DFT results

## Cd5ZnS4Se2 (space group Pmm2)
HSE06 results
cell volume per atom: 25.6 Å^3/atom